Calculated properties

Task: estimate the transition-state theory on r2SCAN+rVV10 (no better than guessing on published processes) result for the initial uptake of HfI4 after the inhibitor pyridine (100 Pa; a full layer wherever it stays) on bare Cu(111) versus amorphous HfO2 with 6.7 OH per nm² (precursor at 10 Pa) (remark: this method missed its lab check on sticking probabilities; first steps on ideal surfaces, not a film's selectivity; one patch of a glass that a learned potential made; the limits are for a further step that takes 1 s or no time; this approach missed its lab check on selectivity; uptake on Cu(111) is rough; uptake on HfO2 may be too high).
Answer: lower bound on log10(r$_{uptake}$ on Cu(111) / r$_{uptake}$ on HfO$_{2}$) at 150 °C -19.1, lower bound on log10(r$_{uptake}$ on Cu(111) / r$_{uptake}$ on HfO$_{2}$) at 250 °C -18.7, upper end of the range of log10(rate on Cu(111) / rate on HfO$_{2}$) for uptake at 150 °C -9.5 and upper end of the range of log10(rate on Cu(111) / rate on HfO$_{2}$) for uptake at 250 °C -8.7